DFT results

zinc molybdenum oxide (ZnMoO4) [P-1], interstitial gallium; r2SCAN, against HSE06's band edges; defect's donor level, below the conduction-band bottom: 1.07 eV; defect's acceptor level, above the valence-band top: 4.89 eV; defect's deepest level, from the nearer band edge: 2.46 eV
AgZn3InS5 [P1], interstitial hydrogen; r2SCAN, against HSE06's band edges; defect's donor level, below the conduction-band bottom: 0.49 eV; defect's deepest level, from the nearer band edge: 0.49 eV; defect's acceptor level, above the valence-band top: 1.92 eV; formation energy of interstitial H⁺ at the valence-band top: -0.01 eV
HfZrO4 [P-4m2], Er on Zr's site; r2SCAN, against HSE06's band edges; defect's donor level, below the conduction-band bottom: 4.81 eV; defect's acceptor level, above the valence-band top: 1.15 eV; defect's deepest level, from the nearer band edge: 1.15 eV
BaSrO2 [R-3m], interstitial Cu; a hydrogen-like model (on r2SCAN's band mass) (remark: a hydrogen-like estimate); defect's donor level, below the conduction-band bottom: 0.01 eV
MgZnSn2As4 [I-4], interstitial copper; a hydrogen-like model (on r2SCAN+rVV10's band mass) (remark: a hydrogen-like estimate); defect's donor level, below the conduction-band bottom: 0.01 eV; defect's deepest level, from the nearer band edge: 0.01 eV
Te2SeO7 [Pmn2_1], manganese substituting for selenium; r2SCAN+rVV10, against HSE06's band edges; defect's donor level, below the conduction-band bottom: 3.26 eV; defect's acceptor level, above the valence-band top: 1.52 eV; defect's deepest level, from the nearer band edge: 1.96 eV; peak of the defect's emission: 1.10 eV; defect's classical barrier to capture: 0.21 eV
Ca3GaAs3 [Pnma], interstitial hydrogen; r2SCAN+rVV10, against HSE06's band edges; defect's donor level, below the conduction-band bottom: 0.45 eV; defect's acceptor level, above the valence-band top: 0.56 eV; defect's deepest level, from the nearer band edge: 0.45 eV; formation energy of interstitial H⁺ at the valence-band top: 0.82 eV
monoclinic Y2MoO6, interstitial copper; r2SCAN, against HSE06's band edges; defect's donor level, below the conduction-band bottom: 0.75 eV; defect's acceptor level, above the valence-band top: 3.23 eV; defect's deepest level, from the nearer band edge: 1.65 eV
Cu2ZnSnSe2S2 [Fmm2], interstitial Fe; r2SCAN, against HSE06's band edges; defect's donor level, below the conduction-band bottom: 0.08 eV; defect's deepest level, from the nearer band edge: 0.39 eV
zincblende cadmium monosulfide [F-43m], interstitial sodium; a hydrogen-like model (on r2SCAN's band mass) (remark: a hydrogen-like estimate); defect's donor level, below the conduction-band bottom: 0.03 eV; defect's deepest level, from the nearer band edge: 0.03 eV
CuInSnSe4 [I-4], interstitial magnesium; r2SCAN, against HSE06's band edges; defect's donor level, below the conduction-band bottom: 0.19 eV; defect's deepest level, from the nearer band edge: 0.19 eV
divanadium pentoxide (V2O5) [C2/m], germanium substituting for vanadium; r2SCAN+rVV10, against HSE06's band edges; defect's donor level, below the conduction-band bottom: 1.85 eV; defect's acceptor level, above the valence-band top: 1.80 eV; defect's deepest level, from the nearer band edge: 1.34 eV
Cu2CdGeSe2S2 [C2], arsenic substituting for selenium; r2SCAN, against HSE06's band edges; defect's donor level, below the conduction-band bottom: 1.16 eV; defect's deepest level, from the nearer band edge: 0.12 eV; dopant acceptor level above the valence-band top: 0.12 eV
Sc2Se3 [Fddd], As on Se's site; r2SCAN, against HSE06's band edges; defect's donor level, below the conduction-band bottom: 1.25 eV; defect's acceptor level, above the valence-band top: 0.38 eV; defect's deepest level, from the nearer band edge: 0.38 eV
mullite-type Bi2Al4O9, vanadium substituting for bismuth; r2SCAN, against HSE06's band edges; defect's donor level, below the conduction-band bottom: 2.11 eV; defect's acceptor level, above the valence-band top: 3.20 eV; defect's deepest level, from the nearer band edge: 1.98 eV
Sb16Se21S3 [P-1], Ca on Sb's site; r2SCAN+rVV10, against HSE06's band edges; defect's donor level, below the conduction-band bottom: 1.19 eV; defect's acceptor level, above the valence-band top: 0.28 eV; defect's deepest level, from the nearer band edge: 0.28 eV